Simulation summary

## Ca2CoWO6 in Fm-3m, cubic
DFT (PBEsol) results
remark: doubtful: the cell isn't fully relaxed
magnetic moment: 0.10 μ_B/atom

## TiMnPdCd in Pmmm, orthorhombic, +1.5% (010) biaxial strain
optB88-vdW results
remark: doubtful
magnetic moment: 0.28 μ_B/atom

## HfVO4 in I-4m2
PBEsol+SOC results
magnetic moment: 0.17 μ_B/atom

## GdScO3 in P6_3/mmc, hexagonal
TPSSh results
magnetic moment: 1.40 μ_B/atom

## Nb2IrCo in R-3m, rhombohedral
OFR2 results
magnetic moment: 0.00 μ_B/atom

## Fe4PtAl2 in R-3m, rhombohedral, under 2 GPa
DFT (r2SCAN) results
magnetic moment: 1.35 μ_B/atom

## MgMnCo2 in R-3m, rhombohedral, lattice fixed to that of MgMnRh2
DFT (PBEsol) results
remark: doubtful
magnetic moment: 0.00 μ_B/atom

## GdPtSi in I41md
DFT (r2SCAN) results
magnetic moment: 2.41 μ_B/atom

## LaCr2AlO6 in R3, rhombohedral
TASK results
remark: not the ground state
magnetic moment: 0.60 μ_B/atom

## tetragonal BiFeO3
MN15-L results
magnetic moment: 0.00 μ_B/atom
observed: BiFeO3 (perovskite): saturation moment per atom 0.01 μB (in a saturating field, 5 K, weak ferromagnetism of canted antiferromagnet, epitaxial film, SQUID magnetometry)

## ScCoF6 in R-3
PBEsol+SOC results
magnetic moment: 0.50 μ_B/atom

## TiFePt2 in I4/mmm, tetragonal
WC results
magnetic moment: 0.62 μ_B/atom